First-principles data

Within r2SCANh+SOC, Na2SiGeH6 (No. 6) is found to have a calculated energy gap of 3.10 eV.